First-principles data

rev-vdW-DF2 with HSE06 band edges run on rutile germanium(IV) oxide (No. 136), interstitial Li, μi = μi(pure element) for every species (remark: a lower state may be missing; not checked against measurements) finished: formation energy with the Fermi level at midgap = -1.78 eV, thermodynamically stable charge state at EF = E_VBM + Eg/2 = 1 e
r2SCAN+rVV10 with HSE06 band edges run on indium monoarsenide, Se substitutional on As, μi = μi(pure element) for every species (remark: not checked against measurements) finished: formation energy with the Fermi level at midgap = -0.89 eV, thermodynamically stable charge state at EF = E_VBM + Eg/2 = 1 e
HSE06 hybrid DFT run on zinc monoselenide, Ag substitutional on Zn, μi = μi(pure element) for every species (remark: not checked against measurements) finished: formation energy with the Fermi level at midgap = 1.81 eV, thermodynamically stable charge state at EF = E_VBM + Eg/2 = -1 e, formation energy at the VBM for charge state 0 = 2.54 eV, formation energy at the VBM for charge state -1 = 3.02 eV
HSE06 hybrid DFT run on α-germanium(II) telluride (No. 160), Hf substitutional on Ge, μi = μi(pure element) for every species (remark: a hybrid suits this metal reservoir poorly; not checked against measurements) finished: formation energy with the Fermi level at midgap = -1.03 eV, thermodynamically stable charge state at EF = E_VBM + Eg/2 = 2 e, formation energy at the VBM for charge state +2 = -1.76 eV
HSE06 hybrid DFT run on aluminium arsenide, Ge substitutional on Al, μi = μi(pure element) for every species (remark: not checked against measurements) finished: formation energy with the Fermi level at midgap = 1.42 eV, thermodynamically stable charge state at EF = E_VBM + Eg/2 = 1 e, formation energy at the VBM for charge state +1 = 0.37 eV, formation energy at the VBM for charge state 0 = 2.22 eV
r2SCAN with HSE06 band edges run on silicon carbodiimide nitride (No. 41), S substitutional on N, Wyckoff site 8b, CN = 1 (C), d_avg = 1.21 Å, elemental reservoirs (remark: not converged with the cell's size; not checked against measurements) finished: formation energy with the Fermi level at midgap = 2.48 eV, thermodynamically stable charge state at EF = E_VBM + Eg/2 = 0.00 e
rev-vdW-DF2 with HSE06 band edges run on t-hafnium(IV) oxide, interstitial C, μi = μi(pure element) for every species (remark: a lower state may be missing; not checked against measurements) finished: formation energy with the Fermi level at midgap = 4.32 eV, thermodynamically stable charge state at EF = E_VBM + Eg/2 = 4 e
rev-vdW-DF2 with HSE06 band edges run on sinoite (disilicon dinitride oxide), Zr substitutional on Si, μi = μi(pure element) for every species (remark: not converged with the cell's size; not checked against measurements) finished: formation energy with the Fermi level at midgap = 0.58 eV, thermodynamically stable charge state at EF = E_VBM + Eg/2 = 0.00 e
HSE06 hybrid DFT run on monoclinic zirconium(IV) oxide, C substitutional on Zr, μi = μi(pure element) for every species (remark: a hybrid suits this metal reservoir poorly; not checked against measurements) finished: formation energy with the Fermi level at midgap = 8.68 eV, thermodynamically stable charge state at EF = E_VBM + Eg/2 = 0.00 e, formation energy at the VBM for charge state 0 = 8.68 eV, formation energy at the VBM for charge state -2 = 18.16 eV
r2SCAN+rVV10 with HSE06 band edges run on alpha-tin(II) oxide (No. 129), Si substitutional on O, μi = μi(pure element) for every species (remark: an unsure finite-size correction; not checked against measurements) finished: formation energy with the Fermi level at midgap = 6.81 eV, thermodynamically stable charge state at EF = E_VBM + Eg/2 = 0.00 e
r2SCAN with HSE06 band edges run on ordered Hf0.5Zr0.5O2 (No. 65), Al substitutional on Hf, μi = μi(pure element) for every species (remark: not checked against measurements) finished: formation energy with the Fermi level at midgap = 3.18 eV, thermodynamically stable charge state at EF = E_VBM + Eg/2 = -1 e
rev-vdW-DF2 with HSE06 band edges run on ferroelectric lithium metatantalate (No. 161), Ga substitutional on Ta, μi = μi(pure element) for every species (remark: not checked against measurements) finished: formation energy with the Fermi level at midgap = 5.55 eV, thermodynamically stable charge state at EF = E_VBM + Eg/2 = -2 e